{"compound": "orthorhombic intermetallic YPb2", "space_group": "Cmcm", "method": "DFT-r2SCAN", "magnetic moment [μB/atom]": 0.00}
{"compound": "WC-type ZrSe", "space_group": "P-6m2", "method": "DFT-PBEsol", "magnetic moment [μB/atom]": 0.00}
{"compound": "tetragonal intermetallic V8Rh", "space_group": "I4/mmm", "method": "DFT-r2SCAN", "remark": "the magnetic order is undecided", "magnetic moment [μB/atom]": 0.00}
{"compound": "triclinic WAs14O24", "space_group": "P1", "method": "DFT-HSE06", "magnetic moment [μB/atom]": 0.00}
{"compound": "trigonal BaNi2F6 (barium nickel fluoride)", "space_group": "P-31m", "method": "DFT-r2SCAN", "remark": "the magnetic order is undecided", "magnetic moment [μB/atom]": 0.44}
{"compound": "BaPdSi2", "space_group": "Pmmn", "method": "DFT-r2SCAN", "magnetic moment [μB/atom]": 0.00}
{"compound": "BaSrZn", "space_group": "P4/nmm", "method": "vdW-DF-cx", "magnetic moment [μB/atom]": 0.00}
{"compound": "trigonal LiCu2Se2 (lithium copper selenide)", "space_group": "P-3m1", "method": "DFT-r2SCAN", "magnetic moment [μB/atom]": 0.00}
{"compound": "orthorhombic K2SnTe3 (potassium tin telluride)", "space_group": "Cmce", "method": "r²SCAN+rVV10", "magnetic moment [μB/atom]": 0.00}
{"compound": "rhombohedral intermetallic Ti4Rh3", "space_group": "R-3", "method": "DFT-r2SCAN", "magnetic moment [μB/atom]": 0.00}
{"compound": "LuZrN2", "space_group": "R-3m", "method": "DFT-r2SCAN", "magnetic moment [μB/atom]": 0.00}
{"compound": "monoclinic Ca2YRuO6 (calcium yttrium ruthenium oxide)", "space_group": "Pc", "method": "DFT-r2SCAN", "magnetic moment [μB/atom]": 0.00}